At the MS1 level, La2Ir4Si4ON in P4/mmm (remark: doubtful: it includes the strain energy of another functional's geometry) shows a formation energy of -1.2 eV/atom.